Calculated properties

At the DFT-PBE level, tetragonal Rb2FBr in P4/mbm (+0.5% [100] uniaxial strain) shows a strain-induced change in total energy of 0.066 meV per atom and a longitudinal stress in uniaxial tension (+) or compression (−) of 0.119 GPa.

At the HSE06@PBE level, ZrO2 in P42/nmc (+1.6% uniaxial strain along [100]) shows a calculated band-gap energy of 6.02 eV. Experimentally, unstrained ZrO2 (tetragonal, P42/nmc) has a band gap of 5.8 eV.

At the DFT-PBE level, cubic Ba2SnTiO6 in Fm-3m shows a static relative permittivity of 37.2.

At the DFT-PBE level, cubic Pr4FeHg in F-43m shows a unit-cell parameter a of 13.94 Å.

According to DFT-PBE, monoclinic Mn2FeNi in P2/m (under biaxial strain of -1.6% in the (001) plane) (remark: doubtful) has a distance from Ni to its farthest first-shell neighbor of 2.521 Å and an out-of-plane strain ε⊥ for the (001) orientation of 0.455 %.

According to MACE-MPA-0 (machine-learned potential), trigonal YCu2GaO4 in P-3m1 (lattice parameters set to ScCu2GaO4 values) has an elastic constant C44 of 4.63 GPa and a ν_VRH of 0.434.

According to DFT-r2SCAN, tetragonal Sn2CSi in P-4m2 has a min. optical phonon freq. at Γ (imag. as negative) of 90.43 1/cm.

At the DFT-PBE level, tetragonal TiFeCoPt in P4mm (+2% [110] uniaxial strain) shows an average volume per atom of 13.8 Å^3/atom.

At the rigid-ion Morse (force field) level, trigonal Cu2ZnSiO4 in P-3m1 (remark: without LO-TO splitting) shows a highest phonon wavenumber at q = 0 (without LO–TO splitting) of 1098 1/cm.

According to DFT-r2SCAN, Na3SbSeS3 in R3m has a calculated band-gap energy of 2.15 eV.

According to DFT-PBE, tetragonal GaTiTaO6 in P4_2nm has an electron band mass of 1.03 mₑ.

At the PET-OMat-S (machine-learned potential) level, trigonal ordered CdS0.5Se0.5 in P3m1 shows an average volume per atom of 28.0 Å^3/atom.